1. bare copper(111) versus amorphous Ta₂O₅, OH coverage 4.7 nm⁻², initial uptake of tetraisopropoxohafnium with no inhibitor, precursor gas at 10 Pa: transition-state theory on optB88-vdW//r²SCAN+rVV10 (no better than guessing on published processes) (remark: r2SCAN+rVV10 missed its lab check on sticking probabilities; first steps on ideal surfaces, not a film's selectivity; one patch of a glass that a learned potential made; the slab has a lower form; this approach missed its lab check on selectivity; uptake on Cu(111) may be too high; uptake on Ta2O5 may be too high) log10 of the uptake rate ratio of Cu(111) to Ta₂O₅ at 150 °C 0.0